r2SCAN meta-GGA run on 2H-silicon carbide in P63mc, Ir incorporated on the Si sublattice (IrSi), 4.17% Ir-doped finished: a-axis lattice constant = 3.092 angstrom, length of lattice vector c = 5.058 angstrom, average bond length at the dopant site (4 nearest neighbors) = 2.022 angstrom, lattice volume change on a per-atom basis = 1.264 %
r2SCAN meta-GGA run on Au5In in P4/mmm, Ni incorporated on the Au sublattice (NiAu) (next to 9 Au and 1 In), sublattice concentration 1/20 finished: a-axis lattice constant = 3.597 angstrom, length of lattice vector c = 8.440 angstrom, average bond length at the dopant site (10 nearest neighbors) = 2.804 angstrom, lattice volume change on a per-atom basis = -1.417 %
r2SCAN meta-GGA run on GeCu2O4 in Fddd, Ta incorporated on the Ge sublattice (TaGe), sublattice concentration 1/4 (remark: not the ground state) finished: a-axis lattice constant = 7.968 angstrom, b = 7.975 angstrom, length of lattice vector c = 9.824 angstrom, average bond length at the dopant site (4 nearest neighbors) = 1.865 angstrom, lattice volume change on a per-atom basis = 3.944 %
r2SCAN meta-GGA run on Zr3Ru4Ga in R-3m, Si substituting for Ga, 1 in 4 finished: a-axis lattice constant = 4.510 angstrom, length of lattice vector c = 22.16 angstrom, average bond length at the dopant site (14 nearest neighbors) = 2.898 angstrom, lattice volume change on a per-atom basis = -0.375 %